Computed values

At the hybrid DFT (HSE06) level, Y4As3S (space group Cmmm) shows a DOS within ~0.4 eV of E_F of 0.196 states/eV per atom and a highest Gamma-point phonon wavenumber of the calculated cell of 241.0 cm⁻¹.
According to r2SCAN+SOC, V₃MoW (space group Cmcm) has a DOS within ~0.4 eV of E_F of 1.036 states/eV per atom and an enthalpy of mixing ΔH_mix from the I4/mmm end members V₃W₂ and V₃Mo₂ of 3.848 meV/atom.
At the DFT-PBEsol level, GaB₂ (space group P6/mmm) shows a DOS within ~0.4 eV of E_F of 0.163 states/eV per atom and a highest Gamma-point phonon wavenumber of the calculated cell of 891.3 cm⁻¹.
At the vdW-DF-cx level, MgMoSe4 (space group C2/c) shows a DOS within ~0.4 eV of E_F of 0.382 states/eV per atom.
At the DFT-PBEsol level, Sc₈In (space group I4/mmm) shows a DOS within ~0.4 eV of E_F of 1.645 states/eV per atom.
At the DFT (r2SCAN) level, Pd4Ag4AlGa (space group Cmmm) shows a DOS within ~0.4 eV of E_F of 0.265 states/eV per atom, a G_VRH of 45.91 GPa, a modulus of elasticity (Hill average) of 123.6 GPa, a highest Gamma-point phonon wavenumber of the calculated cell of 300.6 cm⁻¹, an enthalpy of mixing ΔH_mix from the I4/mmm end members Pd₂Ag₂Al and Pd₂Ag₂Ga of 0.326 meV/atom and an isotropic Poisson ratio (VRH) of 0.346.
At the DFT-PBEsol level, Zn₃CoN (space group P4/mmm) shows a DOS within ~0.4 eV of E_F of 0.429 states/eV per atom, a spin polarization P close to the Fermi level of -7.80 %, a highest Gamma-point phonon wavenumber of the calculated cell of 786.4 cm⁻¹ and a largest local spin magnetic moment μ_spin of 0.554 μ_B.
At the rSCAN level, GaZrN2 (space group C2/m) shows a DOS within ~0.4 eV of E_F of 0.238 states/eV per atom.
At the SCAN level, Mg2Y6Ga3Si (space group I4mm) (-1.6% biaxial strain in the (001) plane) shows a DOS within ~0.4 eV of E_F of 0.613 states/eV per atom.
At the DFT-PBEsol level, LaY₃C₈ (space group Immm) shows a DOS within ~0.4 eV of E_F of 0.283 states/eV per atom, a G_VRH of 37.84 GPa, a modulus of elasticity (Hill average) of 102.5 GPa, a highest Gamma-point phonon wavenumber of the calculated cell of 1668 cm⁻¹, an enthalpy of mixing ΔH_mix from the I4/mmm end members YC₂ and LaC₂ of 28.46 meV/atom and an isotropic Poisson ratio (VRH) of 0.354.
At the DFT-PBEsol level, Hf₃Ti₅In₂ (space group C2) shows a DOS within ~0.4 eV of E_F of 1.220 states/eV per atom, a G_VRH of 40.79 GPa, a modulus of elasticity (Hill average) of 109.2 GPa, a highest Gamma-point phonon wavenumber of the calculated cell of 230.7 cm⁻¹, an enthalpy of mixing ΔH_mix from the Immm end members Ti₄In and Hf₄In of 19.30 meV/atom and an isotropic Poisson ratio (VRH) of 0.338.
According to hybrid DFT (HSE06), Mo₂RuIr₅Al₄ (space group I4/mmm) (+1.6% [100] uniaxial strain, lateral dimensions fixed) has a DOS within ~0.4 eV of E_F of 0.209 states/eV per atom, a strain-induced change in total energy of 5.345 meV/atom and a stress along the uniaxial loading direction (positive for tension) of 7.625 GPa.